DFT results

## monoclinic Ba₂Te₇O₁₆ [No. 5], (11-2) facet
r2SCAN results
remark: may be polar
surface formation energy: 0.51 J/m²